Computed values

According to mBEEF, rhombohedral LaZnAuAg [#160] has a density of states within about 0.2 eV of the Fermi level of 0.675 states/eV per atom and a mean Fermi velocity of 4.700 10⁵ m/s. According to OFR2, orthorhombic Hf3VN4 [#25] has a calculated band gap of 0.00 eV. At the DFT (LDA) level, rhombohedral RbLi2Sb [#166] shows a volume of 27.7 Å³ per atom. At the DFT-PBEsol level, LaZrGe [Fmmm] shows a volume of 24.4 Å³ per atom. At the DFT-r2SCAN level, InGaAl2Sb3As [Cm] shows a volume of 28.9 Å³ per atom. At the r2SCAN+SOC level, orthorhombic AlRuGa [#63] (with the lattice vectors of MgRuGa) (remark: doubtful: the average over energy may be far from the value at the Fermi level itself, and can even change the other way) shows a density of states within about 0.2 eV of the Fermi level of 0.276 states/eV per atom. At the r2SCAN+rVV10 level, BiAuF6 [Fm-3m] (remark: doubtful: a missing or small moment may come from starting with too little spin, or none) shows a density of states within about 0.2 eV of the Fermi level of 0.444 states/eV per atom. At the DFT (LDA) level, tetragonal TiRhAl6 [#123] shows a density of states within about 0.2 eV of the Fermi level of 0.281 states/eV per atom. At the DFT-PBEsol level, tetragonal Hf2TaCu [#123] (remark: without LO-TO splitting) shows a highest zone-center phonon frequency of 176 cm⁻¹. At the DFT-HSE06 level, AgIn3As2Te2 [P-4m2] shows a calculated smallest direct gap of 0.436 eV. According to DFT-HSE06, tetragonal AgInTe2 [#122] has a lowest optical phonon at the zone centre (negative if imaginary) of 32.34 cm⁻¹. According to DFT-HSE06, monoclinic Pb6S5 [#12] (ε_biax = +2% in the (001) plane, all other strains zero) has an energy relative to the unstrained cell of 6.358 meV/atom and a mean in-plane stress, positive in tension of 1.785 GPa.